Computed values

GaN [#186], B4 structure, fully relaxed (pure) shear in the (0001)[1-100] system | r2SCAN | interatomic distance of the most elongated Ga-N neighbor pair at 0% applied shear strain: 1.955 Å | interatomic distance of the most elongated Ga-N neighbor pair at 1.4% applied shear strain: 1.955 Å | interatomic distance of the most elongated Ga-N neighbor pair at 3.5% applied shear strain: 1.956 Å | interatomic distance of the most elongated Ga-N neighbor pair at 7% applied shear strain: 1.959 Å | interatomic distance of the most elongated Ga-N neighbor pair at 10.5% applied shear strain: 1.965 Å | interatomic distance of the most elongated Ga-N neighbor pair at 14% applied shear strain: 1.973 Å